First-principles data

LAK on r2SCAN geometries run on low-density a-InGaZnO4 model with ρ = 5.53 g·cm⁻³, H atom (neighbours Ga at 1.67 Å (which has 4 O), In at 2.00 Å (5 O); nearest O at 2.46 and 2.53 Å) at an O vacancy holding one H (charge 0; as H on metal; the missing O was bonded to 3 In and 1 Ga; nearest metals Ga at 1.9 Å, In at 2.3 Å, In at 2.5 Å, In at 2.8 Å and In at 2.9 Å) (remark: a learned potential made the glass; this form is never the stable one in HSE06) finished: s-like net spin within the atom's PAW radius = 0.005 electrons